Simulation summary

Within r2SCAN+rVV10, a single gold atom on the (100) face of aluminum is found to have a d_min(adatom–Al) at the lowest-energy adsorption site of 2.47 Å, an elevation above the unadsorbed surface's outermost atom at the energetically lowest site of 0.70 Å and a magnitude of the adatom's Hirshfeld magnetic moment (spin only) at the lowest-energy site of 0.00 μ_B.